Simulation summary

| Formula | Symmetry | Case | Method | Remark | ²³Na Fermi contact term [MHz] | b(²³Na) [A∥ = a + 2b] [MHz] |
|---|---|---|---|---|---|---|
| MgO | Fm-3m | Na on Mg's site next to a vacancy of O, charge 0, spin 1/2, about C4v symmetry, nucleus: Na with 5 O at 2.21 to 2.22 Å, part of the defect, 4.27 Å from the atom with the most spin | HSE | the isotropic part lacks core polarization | 42.1 | 6.76 |